First-principles data

* reduced-density amorphous InGaZnO4 (ρ = 4.75 g cm⁻³), O atom (neighbours Zn at 1.80 Å (which has 3 O), Zn at 1.84 Å (3 O), In at 2.13 Å (6 O); 3.55 Å from the defect) at an O vacancy holding one H (charge +1; as H on metal; the missing O was bonded to 2 In and 1 Zn; nearest metals In at 1.7 Å, In at 2.4 Å, Ga at 3.1 Å, Zn at 3.3 Å and In at 3.6 Å): DFT-r2SCAN (remark: such values missed their lab check; a learned potential made the glass) quadrupole coupling C_Q of ¹⁷O 3.98 MHz, field-gradient asymmetry η 0.55